Simulation summary

rigid-ion Morse (force field) run on orthorhombic ordered Zr0.5Ti0.5O2 in Pmn2_1, #31, +1% biaxial strain parallel to (001) finished: volume = 19.4 A^3/atom
r²SCAN run on Hf3Zr3Al6C10 in P3m1 finished: volume = 12.0 A^3/atom